First-principles data

[r2SCAN+SOC] Hf3PtAl3Ge2 (10-10) (P-62m), 17.6 Å thin film: calculated band gap = 0.0 eV
[r2SCAN] Cr2AsPS8 (Cm): calculated band gap = 0.8 eV